{"formula": "hexagonal HfV₃B₈", "sg": "P6/mmm, no. 191", "xc": "LDA+SOC", "remark": "doubtful: it includes the strain energy of another functional's geometry", "formation energy [eV/atom]": -0.85}
{"formula": "trigonal TiMoGeC₃", "sg": "P3m1, no. 156", "xc": "MS-B86bl", "formation energy [eV/atom]": 0.28}
{"formula": "cubic VRu₃B", "sg": "Pm3̄m, no. 221", "xc": "r2SCAN meta-GGA", "formation energy [eV/atom]": -0.06}
{"formula": "cubic La₃AlC", "sg": "Pm3̄m, no. 221", "xc": "LAK", "formation energy [eV/atom]": -0.32}
{"formula": "trigonal VWS₂Te₂", "sg": "P3m1, no. 156", "xc": "BEEF-vdW", "formation energy [eV/atom]": -0.47}
{"formula": "tetragonal TiIrRhIn", "sg": "I4̄m2, no. 119", "xc": "DFT-LDA", "formation energy [eV/atom]": -0.66}
{"formula": "Ba3PtN", "sg": "Pm-3m", "xc": "LAK", "formation energy [eV/atom]": -0.56}
{"formula": "rhombohedral Mg₂Zn₅S₅Te₂", "sg": "R3m, no. 160", "xc": "HSE06 hybrid DFT", "formation energy [eV/atom]": -0.99}
{"formula": "cubic Cs₂SrMnI₆", "sg": "Fm3̄m, no. 225", "xc": "DFT-LDA", "remark": "doubtful: it includes the strain energy of another functional's geometry", "formation energy [eV/atom]": -1.44}
{"formula": "rhombohedral K₃Au₃P₂", "sg": "R3̄m, no. 166", "xc": "r2SCAN meta-GGA", "formation energy [eV/atom]": -0.58}
{"formula": "TiTaNbC3", "sg": "P-3m1", "xc": "BLYP", "formation energy [eV/atom]": -0.83}
{"formula": "tetragonal Zr₂Ir", "sg": "I4/mmm, no. 139", "xc": "PET-MAD-S 1.6 (machine-learned potential)", "formation energy [eV/atom]": -0.65}
{"formula": "tetragonal lead dioxide", "sg": "I4/m, no. 87", "experiment": "PbO2 (β, P42/mnm): formation enthalpy -276.7 kJ/mol (298 K)", "xc": "HSE06 hybrid DFT", "formation energy [eV/atom]": -0.69}
{"formula": "ZrS", "sg": "P-62m", "xc": "DFT (PBEsol)", "formation energy [eV/atom]": -1.51}
{"formula": "tetragonal CaGaSiN", "sg": "P4/nmm, no. 129", "xc": "r2SCAN meta-GGA", "formation energy [eV/atom]": -0.61}
{"formula": "Ta6CuSn", "sg": "Pm-3", "xc": "DFT (PBEsol)", "formation energy [eV/atom]": 0.08}
{"formula": "orthorhombic ZrTiNi₆", "sg": "Cmmm, no. 65", "xc": "DFT-LDA", "formation energy [eV/atom]": -0.44}
{"formula": "trigonal MgLaPt₂Zn₂", "sg": "P3̄m1, no. 164", "xc": "r2SCAN meta-GGA", "formation energy [eV/atom]": -0.86}
{"formula": "tetragonal GaAl₂N₂As", "sg": "I4̄m2, no. 119", "xc": "HSE06 hybrid DFT", "remark": "doubtful: it includes the strain energy of another functional's geometry", "formation energy [eV/atom]": -0.56}
{"formula": "trigonal Ti₃Ta₃Al₂C₄", "sg": "P3̄m1, no. 164", "xc": "optB86b-vdW", "formation energy [eV/atom]": -0.74}
{"formula": "tetragonal BaGaGeF", "sg": "P4/nmm, no. 129", "xc": "DFT-LDA", "formation energy [eV/atom]": -1.79}
{"formula": "tetragonal CsNa₂SbS₄", "sg": "I4̄2m, no. 121", "xc": "SOGGA11", "remark": "doubtful: it includes the strain energy of another functional's geometry", "formation energy [eV/atom]": -0.61}
{"formula": "Cu2SnGeAs4", "sg": "I-4", "xc": "HSE06 hybrid DFT", "formation energy [eV/atom]": 0.01}
{"formula": "rhombohedral Nb₂RuAl₃", "sg": "R3̄m, no. 166", "xc": "N12", "formation energy [eV/atom]": -0.47}